Simulation summary

formula; space group; method; result
Sc4Rh2PtZn intermetallic; R-3m; r2SCAN; "nearest-neighbour bond length d(Sc–Pt) 2.80 Å; nearest-neighbour bond length d(Sc–Rh) 2.80 Å; nearest-neighbour bond length d(Sc–Zn) 2.83 Å"
CaSnI4 (calcium tin iodide); C2/m; r2SCAN+rVV10; "G-modulus 7.7 GPa; modulus of elasticity in tension 19.7 GPa; Poisson's ratio (μ) 0.27; mass per unit volume 4.55 g cm⁻³; K 14.1 GPa; universal anisotropic index 1.2"
CaIn3Ga intermetallic; C2/m; r2SCAN; "Ca 3d projected DOS at the Fermi level (states/eV per Ca atom) 0.30; In 5s projected DOS at the Fermi level (states/eV per In atom) 0.085; In 5p projected DOS at the Fermi level (states/eV per In atom) 0.29; Ga 4s projected DOS at the Fermi level (states/eV per Ga atom) 0.080; Ga 4p projected DOS at the Fermi level (states/eV per Ga atom) 0.28"
AgS14Si2Y6; P1; r2SCAN; "Ag 4d PDOS per atom integrated over occupied states 9.6; occupied Ag 4d band center relative to the valence band maximum -4.19 eV; Y 4d PDOS per atom integrated over occupied states 1.7; Si 3p PDOS per atom integrated over occupied states 2.2; S 3p PDOS per atom integrated over occupied states 4.7; occupied S 3p band center relative to the valence band maximum -2.71 eV"
CsHoHgTe3; Cmcm; r2SCAN+rVV10; average electron effective mass 0.37 m_0
Ba2Pt3In5; Ibam; r2SCAN; "avg. Bader charge (Ba) 1.31 e; avg. Bader charge (Pt) -1.28 e; avg. Bader charge (In) 0.24 e"
Li2Cu2TiS4 (lithium copper titanium sulfide); I-42m; r2SCAN shifted to the HSE06 gap; "n∞ 2.36; ε_inf 5.55; n(589 nm) 2.54; birefringence in the long-wavelength limit 0.211; optical birefringence at 589 nm 0.278; V-number 8.8"
CuIrS2 (copper iridium sulfide); C2/m; r2SCAN; "hole eff. mass (24° from ab-plane normal) 0.60 m_0; mh* along [10−1] 0.92 m_0; b-axis hole mass mh,b 2.9 m_0"
CuNb4Se8 (copper niobium selenide); C2/m; r2SCAN+rVV10; "mean Bader basin volume V_Bader of Cu 11.5 Å3; mean Bader basin volume V_Bader of Nb 14.1 Å3; mean Bader basin volume V_Bader of Se 24.8 Å3"
ClEuO4S; P2_1/c; r2SCAN; "EFG Vzz (S) 1.72 ×10²¹ V/m²; electric field gradient asymmetry η at the sulfur nucleus 0.53; magnitude of e²qQ/h at the S site 2.88 MHz; maximum sulfur nuclear quadrupole resonance (NQR) frequency 1.51 MHz; EFG Vzz (Cl) -4.82 ×10²¹ V/m²; electric field gradient asymmetry η at the chlorine nucleus 0.56"
La4NSbSe2; Cmcm; r2SCAN+rVV10; "450 nm reflectance 31 %; 550 nm reflectance 27 %; 633 nm reflectance 26 %; 650 nm reflectance 26 %"
MgMnRh4Ga2 intermetallic; P4/mmm; r2SCAN; largest on-site spin moment (sphere-integrated) 3.83 μB